| compound | symmetry | case | method | result |
|---|---|---|---|---|
| SnCdSeTe | Pm | lattice parameters set to SnZnSeTe values | rVV10 | density of states within about 0.2 eV of the Fermi level 0.216 states/eV per atom; mean Fermi velocity 5.119 10⁵ m/s |
| Sr2ZnAl6 | C2/m | - | HISS | density of states within about 0.2 eV of the Fermi level 0.286 states/eV per atom |
| SrZrPd₂ | P4/mmm | - | rMS-RPBEl | density of states within about 0.2 eV of the Fermi level 0.634 states/eV per atom |
| SrSn2 | I41/amd | - | r²SCAN+D3(BJ) | density of states within about 0.2 eV of the Fermi level 0.411 states/eV per atom |
| Cs₂KRuH₆ | Fm3̄m | - | DFT (LDA) | density of states within about 0.2 eV of the Fermi level 0.741 states/eV per atom; spin polarisation near the Fermi level -99.97 %; shear modulus (Hill average) 14.85 GPa; Young's modulus (Hill average) 37.61 GPa; elastic constant C11 44.32 GPa; elastic constant C12 18.03 GPa |
| La₆Al₂O | Fm3̄m | uniaxial strain ε = +1.5% along [110] | hybrid DFT (HSE06) | density of states within about 0.2 eV of the Fermi level 0.705 states/eV per atom; energy relative to the unstrained cell 1.258 meV/atom; uniaxial stress, positive in tension 0.969 GPa |
| TiNi₂ | Fd3̄m | - | HSEsol | density of states within about 0.2 eV of the Fermi level 0.541 states/eV per atom; shear modulus (Hill average) 85.17 GPa; Young's modulus (Hill average) 226.2 GPa; elastic constant C11 342.2 GPa; elastic constant C12 157.8 GPa; elastic constant C44 80.76 GPa |
| Zr2VZn | P4/mmm | on the lattice of Ti2VZn | HISS+SOC | density of states within about 0.2 eV of the Fermi level 0.774 states/eV per atom; mean Fermi velocity 3.896 10⁵ m/s |